Within r²SCAN+rVV10, Cu2CrS4 [P-42m] is found to have an elastic constant C44 of 8.37 GPa and a Poisson's ratio (Hill average) of 0.262. Within MACE-MPA-0 (machine-learned potential), InGa2B2Sb5 [R3m] is found to have an elastic constant C44 of 22.05 GPa, a Poisson's ratio (Hill average) of 0.318, a Vickers hardness (empirical estimate) of 3.384 GPa, a longitudinal speed of sound in a polycrystal of 3.864 km/s, a transverse speed of sound in a polycrystal of 1.997 km/s and an elastic Debye temperature of 224.3 K. Within MACE-MPA-0 (machine-learned potential), LaRhNiGa2 [P4/nmm] is found to have an elastic constant C44 of 26.79 GPa, a Poisson's ratio (Hill average) of 0.355, a longitudinal speed of sound in a polycrystal of 3.934 km/s, a transverse speed of sound in a polycrystal of 1.867 km/s and an elastic Debye temperature of 237.0 K. Within SevenNet-0 (machine-learned potential), SrLa2 [P-3m1] is found to have an elastic constant C44 of 3.65 GPa, a Poisson's ratio (Hill average) of 0.392, a longitudinal speed of sound in a polycrystal of 2.417 km/s, a transverse speed of sound in a polycrystal of 1.019 km/s and an elastic Debye temperature of 98.36 K.